Calculated properties

1. planar-constrained hexagonal h-GaN with 33.3% of the cations replaced by Y, clamped to the wurtzite phase's (0001) plane at -1% biaxial strain, one quasi-random Ga32Y16N48 cell: DFT (LDA) (remark: the same calculation in HSE06 missed its lab check) theoretical bandgap (counting any defect levels) 1.6 eV
2. GeO2 layer on the (111) surface of germanium, Ge atom (bonded to 4 O at 1.74 to 1.77 Å; 5.0 Å into the amorphous GeO2 from the interface) in a stack: HSE06 ΔSCF (remark: atoms' shifts narrowly missed their lab check; one small model of the interface; includes this model's interface dipole) EB − ⟨EB⟩ for Ge 2p (average taken inside the Ge layer) 2.47 eV
3. free-standing monolayer h-BN with a four-atom hole (one N and its three neighbours) whose 6 rim atoms each carry one H, plus one adsorbed W atom: r2SCAN+rVV10 (remark: this method missed its lab check) E_bind at the most favourable binding site, free-atom reference, positive when bound 0.41 eV, saddle-point energy for permeation relative to the free atom 0.81 eV, energy of the W atom at its global minimum site, bulk W as reference 7.94 eV, transition-state energy of through-layer migration, bulk tungsten as reference 9.17 eV, energy relative to an adatom on the pristine sheet at its deepest site -0.07 eV, transition-state energy for passing through the sheet, relative to an adatom on the pristine sheet 1.16 eV
4. surface reaction CH3C(C)C(CH3)O_ads → CH3C(C)C(CH2)O_ads + H_ads on single-crystal Ru(0001): RPBE//rev-vdW-DF2 forward barrier Ea,fwd, referenced to the adsorbed reactant 0.90 eV
5. AlMe3 adsorbed on TiN(111), with a full layer of NH in the places of the next N, coverage 1.08 per nm², intact: RPA@PBEsol//r2SCAN+rVV10 (remark: not checked against measurements; an idealized termination; counts from the monomer, though the vapour can be largely dimers) adsorbate binding energy Eb (more negative = stronger binding) -0.74 eV
6. elementary step MoN(CO)2* + * → MoN(CO)* + CO* on Mo(110): r2SCAN+rVV10//rev-vdW-DF2 (remark: this method puts whole depositions too far uphill) ΔE of reaction with adsorbates at infinite separation 0.24 eV
7. amorphous In-Zn mixed oxide with a molar In-to-Zn ratio of 1:5, In atom (bonded to 6 O; 2.54 Å from the defect) at interstitial H (charge -1; as H on metal; nearest metals Zn at 1.7 Å, Zn at 1.9 Å, In at 2.5 Å, Zn at 2.6 Å and Zn at 2.7 Å): DFT-r2SCAN (remark: not checked against measurements; a learned potential made the glass; usually not the lowest form at this charge; without the cell's charged background, about 0.2 eV higher per unit of positive charge; with the core hole its sign may differ) In 1s binding energy shift without final-state effects, relative to the In average in the defect-free film -0.12 eV, In 1s binding energy shift without final-state effects, relative to the same atom in the absence of the defect 0.29 eV
8. SiMe3(NHSiMe3) adsorbed on Si(111), with one CH3 on each top Si atom, coverage 0.87 per nm², intact: r2SCAN+rVV10 (remark: not checked against measurements) adsorbate binding energy Eb (more negative = stronger binding) -0.43 eV
9. an isolated pair of neutral Al atoms, lowest electronic state found, relative to the separate atoms: scalar-relativistic LDA (remark: not checked against measurements) interaction energy ΔE_int at 1.4 Å 11.79 eV, interaction energy ΔE_int at 1.5 Å 7.961 eV, interaction energy ΔE_int at 1.6 Å 5.027 eV, interaction energy ΔE_int at 1.8 Å 1.183 eV, interaction energy ΔE_int at 2 Å -0.801 eV, interaction energy ΔE_int at 2.2 Å -1.683 eV
10. CaF2 (Fm-3m), As interstitial, in the lowest form on its migration path: DFT-r2SCAN (remark: a rival form or path lies close; not checked against measurements) lowest principal value of the elastic dipole tensor for q = -1, EF = E_VBM (positive = expansive) 14.8 eV, intermediate principal value of the elastic dipole tensor (positive = expansive) for charge state -1, Fermi level at the VBM 15.9 eV, maximum principal elastic dipole, charge -1, EF − E_VBM = 0 (positive for expansion) 31.9 eV
11. gas-phase reaction MgCp(SH) → MgCp + SH: PBE0-D3(BJ) (remark: not checked against measurements) bond dissociation enthalpy at 298 K 346.6 kJ mol⁻¹, molar reaction entropy Δ_rS_m at 298 K and 1 bar 115 J/(mol K)
12. amorphous Si3N4, surface groups: 4.3 NH2/nm² + 4.3 NH/nm², MoCl5 adsorbed on a full inhibitor layer of butylamine (bound by BuNH2 → C4H11N*; 1.7 per nm²), 1.16 nm² cell, gas at 10 Pa: transition-state theory on rev-vdW-DF2//r2SCAN+rVV10 (remark: not checked against measurements; one patch of a glass that a learned potential made; the slab has a lower form; with estimated vibrations) log10 θeq of the intact molecule at 400 °C, neglecting reactions -0.6
13. OH-terminated amorphous SiO2 (4.1 OH nm⁻²), reaction O-H* + Ru(chd)(CO)3 → O-Ru(CO)3(chd·H)* (Ru(chd)(CO)3 = tricarbonyl(1,3-cyclohexadiene)ruthenium) at a full inhibitor layer of (dimethylamino)trimethylsilane (bound by SiMe3(NMe2) + H* → SiC3H9* + C2H7N; 2.8 per nm²), less one molecule per cell,, 1.45 nm² cell: optB88-vdW//r2SCAN+rVV10 (remark: not checked against measurements; one patch of a glass that a learned potential made; the slab has a lower form) ETS − E(separated reactants) 1.06 eV, ETS − EIS, with the adsorbed state as initial state (IS) 1.96 eV, change in transition-state energy on inhibition, inhibited minus uninhibited, most favourable site on each surface 1.41 eV, energy change of reaction from isolated reactants to adsorbed products -0.24 eV
14. amorphous InGaZnO4, Ga atom (with a share of the trapped electrons; neighbours O at 1.85, 1.88 and 1.90 Å; nearest metal In at 2.64 Å; 1.59 Å from the defect) at an O vacancy (charge 0; the missing O was bonded to 1 In, 1 Ga and 1 Zn; nearest metals In at 1.4 Å, Ga at 1.6 Å, Zn at 2.3 Å, Zn at 2.8 Å and Zn at 3.0 Å): DFT-r2SCAN (remark: not checked against measurements; a learned potential made the glass; with the core hole its sign may differ) Ga 1s binding energy shift without final-state effects, relative to the Ga average in the defect-free film 0.18 eV, Ga 1s binding energy shift without final-state effects, relative to the same atom in the absence of the defect 0.38 eV
15. two-atom system of uncharged Pd and Sn in free space, lowest electronic state found, positive if the Sn end is positive: scalar-relativistic r2SCAN electric dipole moment μ(r = 0.8 Å) 1.41 D, electric dipole moment μ(r = 0.9 Å) 0.15 D, electric dipole moment μ(r = 1 Å) 0.15 D, electric dipole moment μ(r = 1.1 Å) 1.25 D, electric dipole moment μ(r = 1.2 Å) 0.01 D, electric dipole moment μ(r = 1.3 Å) -0.44 D
16. Ti(CH3)2Cp2 adsorbed on Al-terminated Al3Ti(110): detailed balance with unit sticking on r2SCAN+rVV10//rev-vdW-DF2 (remark: the same calculation in rev-vdW-DF2 missed its lab check on binding energies; some starts fell apart, so it may be short-lived) log10 of the thermal desorption rate constant k_des in s⁻¹ at 200 °C 10.8, log10 of the thermal desorption rate constant k_des in s⁻¹ at 300 °C 11.8, log10 of the thermal desorption rate constant k_des in s⁻¹ at 400 °C 12.6